First-principles data

titanium phosphide (Ti2P) [Pnma] by r²SCAN → a-axis lattice constant 6.466 Å, lattice parameter b 3.435 Å, lattice constant c 7.958 Å, volumetric mass density 4.762 g/cm³, mean nearest-neighbor separation 2.487 Å; vs expt.: Ti2P (phase not stated): density = 4.67 g/cm³ (X-ray)
Lu6Bi2O [Fm-3m] by MACE-MPA-0 (machine-learned potential) → K_0 42 GPa